Calculations on ordered Rb₁.₅Na₀.₅NiF₄ (P3̄m1) with PBE+U yield a largest spin moment on one atom of 1.830 μB.

Calculations on Ge3C2Si (P63/mmc) with DFT-PBEsol yield a density of 5.916 g/cm³, a mean distance to the nearest neighbour of 2.226 Å, a lattice constant a of 3.142 Å, a lattice constant c of 17.73 Å and a mean distance from the Ge site to its first shell of neighbours of 2.191 Å.

With DFT-PBE, we obtain for Pb₅C₃Ge₂ (R3m) an energy of formation of 1.06 eV/atom.

Calculations on ThCr2Si2-type Rh₂BaAs₂ (-1% axial strain in the [100] direction) with PW91 yield a density of states within about 0.2 eV of the Fermi level of 0.715 states/eV per atom, an energy relative to the unstrained cell of 0.595 meV/atom and a uniaxial stress, positive in tension of -1.013 GPa.

With DFT-PBE, we obtain for AuGaGeSe4 (I-4) (remark: without LO-TO splitting) a top optical phonon of 257 cm-1.

With DFT-PBEsol, we obtain for ordered AgCl₀.₅I₀.₅ (R3̄m) an energy of formation of -0.36 eV/atom.

With DFT-PBE, we obtain for a sheet of HfVSe2Te2 (+2% uniaxial strain along a shortest lattice vector, other dimensions held) (remark: doubtful) a work function of 5.22 eV.

With GFN1-xTB (tight binding), we obtain for SnSi5C6 (Cm) (-2% biaxial strain in the (001) plane) a hole mass (harmonic mean over directions) of 0.782 m_e, an energy relative to the unstrained cell of 13.76 meV/atom and a mean in-plane stress, positive in tension of -9.849 GPa.

With DFT-PBEsol, we obtain for RuSe₂ (ruthenium diselenide) (Pnnm) (under uniaxial strain of -2.4% in the [010] direction, other dimensions fixed) (remark: doubtful) a mean electronic relative permittivity of 18.93 and a long-wavelength refractive index (mean over directions) of 4.351.

With DFT-r2SCAN, we obtain for ordered Hf₀.₄Ti₀.₆C (R3̄m) (under biaxial strain of +1% in the (0001) plane) a calculated band gap of 0.00 eV.

Calculations on ordered In₀.₇₅Ga₀.₂₅Se₀.₇₅S₀.₂₅ (P3m1) (shear strain of +4.5% between the [11̄00] and [0001] directions) with PBE+D3(BJ) yield an energy relative to the unstrained cell of 1.701 meV/atom and a shear stress of 0.422 GPa.

With rev-vdW-DF2, we obtain for ordered W₀.₅Mo₀.₅S₂ (Pm) a volume of 18.1 Å³/atom.

Calculations on Si₃Ge₂Sn (P3m1) (under biaxial strain of +3.6% in the (0001) plane) with DFT (LDA) yield a volume of 23.6 Å³/atom.

With DFT-HSE06, we obtain for Ti₂LuRbO₆ (Amm2) (lattice parameters set to KLuTi₂O₆ values) a calculated band gap of 3.92 eV.

Calculations on AlGaInN₃ (P3m1) (under biaxial strain of +1.5% in the (0001) plane) with DFT-PBE yield a mean electron mass of 0.15 m_e.

Calculations on Ga₃AsSb₂ (Imm2) with DFT-PBE yield a mean distance to the nearest neighbour of 2.567 Å, a lattice constant a of 4.295 Å, a lattice constant b of 12.87 Å, a lattice constant c of 6.052 Å and a mean distance from the Ga site to its 4 nearest neighbours of 2.628 Å.